First-principles data

Formula & Symmetry & Case & Theory & Remark & Result \\
\hline
gaseous SbOBr3⁻ & - & doublet, anion of: tribromooxoantimony & ωB97X-D3(BJ) & - & zero-point energy 0.118 eV; lowest harmonic wavenumber 20 cm-1; highest harmonic wavenumber 851 cm-1 \\
Zr(NMe2)4 adsorbed on hydroxylated wurtzite ZnO(10-10), with 3.0 terminal OH, 3.0 bridging OH and 3.0 H2O per nm² & - & associative (non-dissociative) adsorption at 0.75 nm⁻² & r2SCAN+rVV10 & the gap nearly closes, so it's sensitive to the cell and method; at best metastable, as a reacted form is lower in r2SCAN+rVV10; a bond of the surface opens & deformation energy of the surface 0.77 eV; deformation energy of the adsorbate 0.63 eV; interaction energy of the deformed adsorbate and surface -2.84 eV; nonlocal dispersion term of the adsorption energy -0.84 eV \\
single Pb atom on free-standing graphene with a double vacancy in its 555-777 reconstruction & - & in its adsorbed configuration & r2SCAN+rVV10 & - & Bader charge of Pb 0.83 e; Hirshfeld moment of Pb 0.00 μB; net spin moment 0 μB; shortest Pb-C distance 2.35 Å \\
GeF$_3$(NH$_2$) → GeF$_2$(NH$_2$) + F (gas phase) & - & - & ωB97M-V//ωB97X-D3(BJ) & not checked against measurements & bond dissociation energy at 0 K 5.31 eV \\
amorphous In-Ga oxide (In:Ga = 1:2) & - & O vacancy (charge +1; the missing O was bonded to 2 In and 1 Ga; nearest metals Ga at 1.9 Å, In at 2.7 Å, Ga at 3.0 Å, Ga at 3.2 Å and In at 3.2 Å) & r²SCAN & not checked against measurements; a learned potential made the glass; it may ionize in a larger cell; this form is never the stable one in HSE06 & standard deviation of the whole ESR pattern from In, Ga and H hyperfine splittings 155.2 mT; standard deviation of the whole ESR pattern from In, Ga and H hyperfine splittings (without the nucleus that adds most) 25.4 mT; participation ratio of the spin (as a share of a cell of about 180 atoms) 0.021 \\
amorphous multicomponent oxide with In, Ga and Zn cations in a mole ratio of 1:1:2 & - & O atom (neighbours Ga at 1.82 Å (which has 4 O), Ga at 1.82 Å (4 O), In at 2.21 Å (6 O); 2.55 Å from the defect) at an O vacancy holding one H (charge +1; as H on metal; the missing O was bonded to 1 Ga and 2 Zn; nearest metals Zn at 1.7 Å, Zn at 1.8 Å, Ga at 2.6 Å, Zn at 3.1 Å and Ga at 3.2 Å) & r2SCAN ΔSCF & not checked against measurements; a learned potential made the glass; without the cell's charged background, about 0.2 eV higher per unit of positive charge & core-level O 1s binding-energy shift (relative to its element's mean in the defect-free film) 0.23 eV \\
reactant complex of the gas-phase abstraction Co(tmeda)Cl2 + H → Co(CH3N(CH2)CH2CH2N(CH3)CH3)Cl2 + H2 & - & triplet; tmeda: tetramethylethylenediamine & r2SCAN-D4//ωB97X-D3(BJ) & not checked against measurements & enthalpy at 298 K relative to the separated reactants -122.3 kJ/mol \\
clean (100)-oriented TiN surface & - & surface Ti atom (bonded to 5 N, and to O of the adsorbate; 0.1 Å below the adsorbate-free surface's top heavy atom; one of 2 alike) beside reacted CF3COOH (split into C2F3O2 (on Ti) and H (on N)), coverage 0.86 × 10¹⁴ cm⁻² & r2SCAN ΔSCF on r2SCAN+rVV10 geometries & its lab check passed, but had no case like this; other products may be lower & core-level Ti 2p3/2 binding-energy shift (relative to the substrate's own line) 0.22 eV; initial-state part of the Ti 2p3/2 shift (relative to the substrate's own line) 0.35 eV; final-state (screening) part of the Ti 2p3/2 shift (relative to the substrate's own line) -0.13 eV \\
InGaZnO$_4$ in a low-density amorphous state at 5.53 g/cm³ & - & O atom (bonded to 2 In, 1 Ga and 1 Zn at 1.84 to 2.25 Å), defect-free quenched configuration #2 & HSE06 on r2SCAN geometries & such values missed their lab check; a learned potential made the glass & quadrupole coupling C_Q of ¹⁷O -2.01 MHz \\
polar orthorhombic (Pca21) HfO$_2$ & - & (011)-oriented film, ε = +2% (biaxial), monodomain, x1 along the long cell axis, x3 along P referenced to fluorite & DFT-LDA & not checked against measurements & piezoelectric constant e33 -1.59 C/m²; piezoelectric constant e31 -2.13 C/m²; piezoelectric constant e32 -1.62 C/m²; piezoelectric constant e15 -0.39 C/m²; piezoelectric constant e24 0.64 C/m² \\
wurtzite AlN with Sc on 50% of the cation sites & - & (0001) film at 0% biaxial strain, one quasi-random Al24Sc24N48 cell, lowest unconstrained path found for polarization reversal in 48 formula units & HSE06 on r2SCAN+rVV10 geometries & not checked against measurements & switching barrier 36.4 meV per formula unit \\
gas-phase dissociative electron attachment e⁻ + Si(iPr)Cl2 → Si(iPr)Cl + Cl⁻ & - & - & B2GP-PLYP-D3(BJ)//ωB97X-D3(BJ) & not checked against measurements & thermochemical threshold energy at 0 K -0.08 eV \\
diamond cubic Si & Fd-3m & In on Si's site next to interstitial Si, charge +1, C3v symmetry, atom: the defect's Si, with 1 In and 9 Si as neighbours & PBEsol at r2SCAN's lattice & - & single-atom (Einstein) wavenumber (stiffest axis, with all other atoms held, 64-site cell, one k-point) 294 cm-1 \\
P21/c-phase ZrO$_2$ with 6.25% of cation sites La, 3.12% of cation sites Si and 1.56% of O sites vacant to compensate charge & - & unstressed, disorder represented by a single Zr$_{29}$La$_2$SiO$_{63}$ quasirandom cell & r2SCAN+rVV10 & the monoclinic phase is strongly distorted & mean static permittivity (at fixed strain) 20.6; lowest principal static permittivity (at fixed strain) 17.4; middle principal static permittivity (at fixed strain) 20.7; highest principal static permittivity (at fixed strain) 23.5 \\
Cl-substituted monolayer MoS$_2$ with 5.7 S atoms per nm² replaced & - & reaction S(surface) + 1/2 Cl2(g) → Cl(surface) + 1/2 S2(g), simulation cell with a 1.40 nm² cross-section parallel to the surface & RPBE//r2SCAN+rVV10 & not checked against measurements; a rebuilt layer, which a real surface needn't reach & mean reaction energy (from zero up to this coverage) 1.53 eV \\
Ru(0001), with a full layer of H in fcc hollows & - & surface Ru atom (bonded to 3 H and 9 Ru, and to Cl of the adsorbate; 0.1 Å above the adsorbate-free surface's top heavy atom; one of 3 alike) beside adsorbed atomic Cl, coverage 0.99 per nm² & PBEsol ΔSCF on r2SCAN+rVV10 geometries & - & core-level Ru 3d5/2 binding energy (from the Fermi level, calibrated to one measured line) 279.81 eV; core-level Ru 3d5/2 binding-energy shift (relative to the substrate's own line) -0.18 eV \\
gas-phase ion-pair formation e⁻ + GeMe(OH)2 → Ge(OH)2⁺ + CH3⁻ + e⁻ & - & - & B2GP-PLYP-D3(BJ)//ωB97X-D3(BJ) & not checked against measurements & thermochemical threshold energy at 0 K 10.69 eV \\
the gas-phase ion-pair formation e⁻ + TeMeCl → TeCl⁻ + CH3⁺ + e⁻ & - & - & r2SCAN-D4//ωB97X-D3(BJ) & not checked against measurements & thermochemical threshold energy at 0 K 9.95 eV \\
amorphous multicomponent oxide with In, Ga and Zn cations in a mole ratio of 2:1:1 & - & O atom (neighbours Ga at 1.96 Å (which has 4 O), In at 2.12 Å (5 O), Zn at 2.13 Å (4 O), In at 2.16 Å (5 O)), pristine structure from quench run 2, 1 eV line broadening, absolute energy scale set by the measured peak of ZnO & r2SCAN with a full core hole & not checked against measurements; a learned potential made the glass & peak cross-section of the O K-edge absorption (1st of 3 peaks) 0.83 Mb; peak cross-section of the O K-edge absorption (2nd of 3 peaks) 1.06 Mb; peak cross-section of the O K-edge absorption (3rd of 3 peaks) 0.41 Mb \\
zinc-blende GaSb & F-43m & H on Sb's site & r2SCAN+rVV10 with HSE06 band edges & an unsure finite-size correction & zero phonon line (hole capture at charge -1) 0.57 eV; relaxation energy (hole capture at charge -1) 0.29 eV; mean phonon energy (hole capture at charge -1) 20 meV; lower bound on the Huang Rhys factor (hole capture at charge -1) 14.4; classical barrier to nonradiative capture (hole capture at charge -1) 0.07 eV \\
NbO(NH$_2$)$_3$ → Nb(NH$_2$)$_3$ + O (gas phase) & - & - & CCSD(T)//ωB97X-D3(BJ) & not checked against measurements; some of this molecule's thresholds have a large triples correction; a structure keeps a stray imaginary mode & bond dissociation energy at 0 K 8.08 eV \\
overall reaction TaI$_5$(g) + (13/4) SiH$_2$Cl$_2$(g) = TaSi$_2$(s) + (5/4) SiI$_4$(g) + (13/2) HCl(g) & - & - & CCSD(T) with measured sublimation enthalpies and rev-vdW-DF2's formation energy of the solid & - & reaction enthalpy at 298 K 2.97 eV \\
single Al vacancy at the Al-terminated RuAl(111) surface (CsCl type) & - & non-reconstructed surface, lowest-γ termination & r²SCAN & not checked against measurements; this ideal face wouldn't be stable in equilibrium; uses lower magnetic states in which it wasn't relaxed & effective formation energy (against the bulk, stoichiometric crystal at 300 °C) 0.37 eV \\
gaseous Mo(OH)3 & - & name: trihydroxomolybdenum & CCSD(T)//ωB97X-D3(BJ) & not checked against measurements; a ground state's spin is unsure & adiabatic ionization energy 7.53 eV \\
CF$_4$* → CF$_3$* + F* on Mo(110) & - & - & harmonic transition-state theory on rev-vdW-DF2 & this method missed its lab check on barriers & log10 of the forward rate constant in s⁻¹ (200 °C) 2.0; log10 of the forward rate constant in s⁻¹ (300 °C) 3.9; log10 of the forward rate constant in s⁻¹ (400 °C) 5.3; log10 of the backward rate constant in s⁻¹ (300 °C, per site at unit coverages) -11.6; log10 of the reaction probability per collision from the gas (300 °C) -9.7 \\
B3 AlAs & - & Al-site P, charge state +2, free-carrier scattering neglected, defect concentration 1 × 10²⁰ cm⁻³ & r2SCAN + T-matrix and Boltzmann transport & this method missed its lab check on dopants that give free carriers; the defect's scattering is probably a little low & mean phonon-defect scattering rate (0.5 THz) 0.0031 ns⁻¹; mean phonon-defect scattering rate (1 THz) 0.079 ns⁻¹; mean phonon-defect scattering rate (1.5 THz) 0.55 ns⁻¹; mean phonon-defect scattering rate (2 THz) 3.8 ns⁻¹; mean phonon-defect scattering rate (3 THz) 44 ns⁻¹; mean phonon-defect scattering rate (4 THz) 26 ns⁻¹ \\
substitutional N on the O site in amorphous In-Ga-O (In:Ga = 2:1) & - & first coordination shell of the O site before defect formation: Ga 1.85 Å, In 2.17 Å, In 2.18 Å, Ga 2.23 Å & r²SCAN & a learned potential made the glass; not checked against measurements, and a related check on crystals missed; one site in one model & reaction energy of filling the O vacancy (negative if favourable) (from ½N2, charge 0 when empty and -1 when filled, Fermi level at the conduction band minimum) 0.22 eV; reaction energy of filling the O vacancy (negative if favourable) (from ½N2, charge +2 when empty and -1 when filled, Fermi level at the conduction band minimum) 1.27 eV \\
Σ3 (110)/(114)[1$\bar{1}$0] ATGB in fcc Cu & - & - & r²SCAN & - & radius of the largest interstitial hole, to the nearest nucleus 1.90 Å \\
bixbyite In$_2$O$_3$ & Ia$\bar{3}$, #206 & In-site Ca, charge 0, spin 1/2, on the In site with 6 O at a mean 2.18 Å, about C1 symmetry, nucleus: O with 2 In at 2.16 to 2.23 Å and 1 Ca at 2.42 Å, with the most spin & HSE & a lower, rearranged state exists & net p spin on the atom (in its PAW sphere) 0.629 electrons \\
clean β-Ga$_2$O$_3$(010) surface & - & surface Ga atom (bonded to 3 O, and to O of the adsorbate; 0.2 Å below the adsorbate-free surface's top heavy atom) beside reacted acetylacetone (enol) (split into C5H7O2 (on Ga) and H (on O)), coverage 0.73 × 10¹⁴ cm⁻² & PBEsol ΔSCF on r2SCAN+rVV10 geometries & its lab check passed, but had no case like this; the surface is metastable, as it has a lower form; other products may be lower & core-level Ga 2p3/2 binding-energy shift (relative to the substrate's own line) -0.08 eV \\
4H-SiC & - & Si-site Cr, 4H polytype, charge -2, spin 2, on the quasi-cubic site of Si, about C3v symmetry, nucleus: Cr with 4 C at 2.05 to 2.07 Å, part of the defect and with the most spin & DD-PBE0 on HSE06 geometries & transition-metal guests' couplings missed their lab check; the orbital term is left out, and may be large & isotropic ⁵³Cr hyperfine coupling a 14.3 MHz; axial ⁵³Cr hyperfine coupling b (A∥ = a + 2b) 4.86 MHz \\
polar orthorhombic ZrO$_2$ (space group 29) with cation-site Gd at 12.5% and compensating O vacancies on 3.12% of the O sublattice & - & film orientation (111), +2% biaxial strain, Zr$_{28}$Gd$_4$O$_{62}$ simulation cell, one quasi-random structure & r2SCAN+rVV10 & not checked against measurements; the polar phase is strongly distorted; a more distorted form of the stress-free polar phase is lower; linear only in small fields & mean static permittivity (at fixed strain) 35.7; static permittivity normal to the film (at fixed strain) 33.7; static permittivity along the long axis a (at fixed strain) 22.4; static permittivity along b (at fixed strain) 30.8; static permittivity along the polar axis c (at fixed strain) 54.0 \\